crystal & case & theory & remark & quadrupole coupling C_Q of ¹⁷O [MHz] \\
\hline
amorphous InGaZnO4 & O atom (bonded to 1 In, 2 Ga and 1 Zn; 3.61 Å from the defect) at interstitial H (charge -1; as H on metal; nearest metals Zn at 1.7 Å, Ga at 1.7 Å, Ga at 3.1 Å, In at 3.4 Å and In at 3.4 Å) & HSE06 on r2SCAN geometries & such values missed their lab check; a learned potential made the glass; usually not the lowest form at this charge; includes a lasting rearrangement of the glass; the sign means little, as η is near 1 & -0.63 \\